Computed values

Formula, Case, Functional, Cell length c [angstrom], Calculated density [g/cc], Mean nearest-neighbor separation [angstrom], Minimum first-shell distance around Si [angstrom], Longest Si–neighbour distance in the first coordination sphere [angstrom], avg. transverse strain ε_T [%], experiment
beta-molybdenum disilicide, -0.5% uniaxial strain along [11-20], DFT-HSE06, 6.561, 6.417, 2.546, 2.540, 2.663, 0.095, "unstrained MoSi2 (C40, hexagonal, P6222): density 6.29 g/cm³ (X-ray); unstrained MoSi2 (CrSi2 type, P6222): a = 4.605, c = 6.56 Å (low-temperature phase)"